r2SCAN+rVV10 gives an isolated Zn adatom at the B-type step (triangular microfacet) on Au(111) (remark: this method missed its lab check on barriers) a hopping barrier on the upper terrace of 0.120 eV, a hopping barrier along the step's foot of 0.136 eV, a barrier for descending the step by a hop, from its upper edge of 0.158 eV, a Ehrlich-Schwoebel barrier by a hop (descent saddle less terrace saddle) of -0.034 eV, a barrier for descending the step by exchange, from its upper edge of 0.108 eV and a Ehrlich-Schwoebel barrier by exchange (descent saddle less terrace saddle) of -0.084 eV.